amorphous In-Zn oxide (In:Zn = 2:1), O atom (bonded to 2 In and 2 Zn; 3.93 Å from the defect) at an O vacancy holding one H (charge +1; as H on metal; the missing O was bonded to 3 In and 1 Zn; nearest metals In at 2.1 Å, Zn at 2.4 Å, In at 2.6 Å, In at 2.7 Å and In at 3.0 Å) / r²SCAN (remark: not checked against measurements; a learned potential made the glass; includes a lasting rearrangement of the glass; without the cell's charged background, about 0.2 eV higher per unit of positive charge; with the core hole its sign may differ) / initial-state O 1s core-level shift (CLS) from the mean O binding energy in the defect-free film: 0.65 eV / defect-induced initial-state shift in the O 1s binding energy of the same atom: 0.28 eV
amorphous InZnO_x (In/Zn = 1/1), O atom (bonded to 2 In and 2 Zn; 2.68 Å from the defect) at an O vacancy holding two H (charge +2; as one H on metal and a hydroxyl; the missing O was bonded to 2 In and 2 Zn; nearest metals Zn at 1.9 Å, In at 2.1 Å, Zn at 2.6 Å, In at 3.0 Å and In at 3.6 Å) / r²SCAN (remark: not checked against measurements; a learned potential made the glass; without the cell's charged background, about 0.2 eV higher per unit of positive charge; with the core hole its sign may differ) / initial-state O 1s core-level shift (CLS) from the mean O binding energy in the defect-free film: 0.26 eV / defect-induced initial-state shift in the O 1s binding energy of the same atom: 0.04 eV
amorphous Ga-Zn oxide (Ga:Zn = 5:1), O atom (bonded to 3 Ga; 3.36 Å from the defect) at interstitial H (charge -1; as a hydroxyl; nearest metals Zn at 2.3 Å, Ga at 2.3 Å, Ga at 2.4 Å, Ga at 2.7 Å and Ga at 3.0 Å) / r²SCAN (remark: not checked against measurements; a learned potential made the glass; metals trap two of the electrons; includes a lasting rearrangement of the glass; without the cell's charged background, about 0.2 eV higher per unit of positive charge; with the core hole its sign may differ) / initial-state O 1s core-level shift (CLS) from the mean O binding energy in the defect-free film: 0.30 eV / defect-induced initial-state shift in the O 1s binding energy of the same atom: 0.05 eV
amorphous indium gallium zinc oxide with an atomic ratio of In:Ga:Zn = 1:4:1, O atom (bonded to 3 Ga; 2.93 Å from the defect) at an O vacancy holding one H (charge +1; as H on metal; the missing O was bonded to 1 In, 2 Ga and 1 Zn; nearest metals Ga at 1.8 Å, In at 2.3 Å, Ga at 2.8 Å, Zn at 2.9 Å and Zn at 3.2 Å) / r²SCAN (remark: not checked against measurements; a learned potential made the glass; without the cell's charged background, about 0.2 eV higher per unit of positive charge; with the core hole its sign may differ) / initial-state O 1s core-level shift (CLS) from the mean O binding energy in the defect-free film: 0.56 eV / defect-induced initial-state shift in the O 1s binding energy of the same atom: 0.22 eV
amorphous phase of InGaZnO$_4$ (3 K/ps quench), O atom (bonded to 1 Ga and 3 Zn; 2.91 Å from the defect) at an O vacancy holding one H (charge -1; as H on metal; the missing O was bonded to 2 Ga and 2 Zn; nearest metals Ga at 1.6 Å, Zn at 1.7 Å, Zn at 2.0 Å, Ga at 2.5 Å and Zn at 3.4 Å) / r²SCAN (remark: not checked against measurements; a learned potential made the glass; it may ionize in a larger cell; metals trap two of the electrons, and in HSE06 such forms are almost never as stable as charge +1; without the cell's charged background, about 0.2 eV higher per unit of positive charge; with the core hole its sign may differ) / initial-state O 1s core-level shift (CLS) from the mean O binding energy in the defect-free film: 0.16 eV / defect-induced initial-state shift in the O 1s binding energy of the same atom: -0.19 eV
amorphous indium gallium zinc oxide with an atomic ratio of In:Ga:Zn = 1:3:6, O atom (bonded to 1 Ga and 2 Zn; 3.59 Å from the defect) at an O vacancy holding one H (charge -1; as H on metal; the missing O was bonded to 1 Ga and 3 Zn; nearest metals Ga at 1.8 Å, Zn at 2.0 Å, Zn at 2.0 Å, Zn at 2.6 Å and In at 3.3 Å) / r²SCAN (remark: not checked against measurements; a learned potential made the glass; it may ionize in a larger cell; metals trap two of the electrons, and in HSE06 such forms are almost never as stable as charge +1; without the cell's charged background, about 0.2 eV higher per unit of positive charge; with the core hole its sign may differ) / initial-state O 1s core-level shift (CLS) from the mean O binding energy in the defect-free film: -0.15 eV / defect-induced initial-state shift in the O 1s binding energy of the same atom: -0.01 eV
amorphous InZnO_x (In/Zn = 1/3), O atom (bonded to 4 Zn; 2.82 Å from the defect) at an O vacancy holding one H (charge -1; as H on metal; the missing O was bonded to 1 In and 3 Zn; nearest metals Zn at 1.9 Å, Zn at 2.0 Å, Zn at 2.1 Å, In at 2.2 Å and Zn at 3.1 Å) / r²SCAN (remark: not checked against measurements; a learned potential made the glass; it may ionize in a larger cell; metals trap two of the electrons, and in HSE06 such forms are almost never as stable as charge +1; without the cell's charged background, about 0.2 eV higher per unit of positive charge; with the core hole its sign may differ) / initial-state O 1s core-level shift (CLS) from the mean O binding energy in the defect-free film: 0.06 eV / defect-induced initial-state shift in the O 1s binding energy of the same atom: -0.05 eV
amorphous Ga-Zn oxide (Ga:Zn = 1:2), O atom (neighbours Zn at 1.91 Å (which has 4 O), Zn at 1.94 Å (4 O), Zn at 1.96 Å (4 O), Ga at 2.05 Å (4 O)), defect-free, quenched sample 7 / r²SCAN (remark: not checked against measurements; a learned potential made the glass) / initial-state O 1s core-level shift (CLS) from the mean O binding energy in the defect-free film: 0.30 eV
non-crystalline In$_2$O$_3$, O atom (bonded to 3 In; 1.78 Å from the defect) at interstitial H (charge +1; as a hydroxyl; nearest metals In at 2.4 Å, In at 2.7 Å, In at 2.8 Å, In at 2.9 Å and In at 3.7 Å) / r²SCAN (remark: not checked against measurements; a learned potential made the glass; without the cell's charged background, about 0.2 eV higher per unit of positive charge; with the core hole its sign may differ) / initial-state O 1s core-level shift (CLS) from the mean O binding energy in the defect-free film: -0.08 eV / defect-induced initial-state shift in the O 1s binding energy of the same atom: 0.22 eV
amorphous InGaO_x (In/Ga = 2/1), O atom (bonded to 2 In and 2 Ga; 3.20 Å from the defect) at an O vacancy holding two H (charge 0; as two H on metals; the missing O was bonded to 2 In and 2 Ga; nearest metals In at 1.9 Å, Ga at 2.1 Å, In at 2.1 Å, Ga at 2.9 Å and Ga at 3.4 Å) / r²SCAN (remark: not checked against measurements; a learned potential made the glass; includes a lasting rearrangement of the glass; with the core hole its sign may differ) / initial-state O 1s core-level shift (CLS) from the mean O binding energy in the defect-free film: 0.35 eV / defect-induced initial-state shift in the O 1s binding energy of the same atom: 0.14 eV
amorphous In-Ga-Zn oxide (In:Ga:Zn = 10:1:1), O atom (neighbours In at 2.07 Å (which has 5 O), In at 2.12 Å (5 O), In at 2.18 Å (6 O), In at 2.22 Å (6 O)), defect-free, quenched sample 6 / r²SCAN (remark: not checked against measurements; a learned potential made the glass) / initial-state O 1s core-level shift (CLS) from the mean O binding energy in the defect-free film: 0.06 eV
amorphous indium gallium zinc oxide with an atomic ratio of In:Ga:Zn = 4:1:1, O atom (bonded to 2 In and 1 Ga; 3.17 Å from the defect) at interstitial H (charge -1; as a hydroxyl; nearest metals Ga at 2.5 Å, Ga at 2.5 Å, In at 2.6 Å, In at 2.7 Å and In at 2.8 Å) / r²SCAN (remark: not checked against measurements; a learned potential made the glass; the structure isn't a minimum in HSE06; metals trap two of the electrons, and in HSE06 such forms are almost never as stable as charge +1; without the cell's charged background, about 0.2 eV higher per unit of positive charge; with the core hole its sign may differ) / initial-state O 1s core-level shift (CLS) from the mean O binding energy in the defect-free film: 0.20 eV / defect-induced initial-state shift in the O 1s binding energy of the same atom: 0.37 eV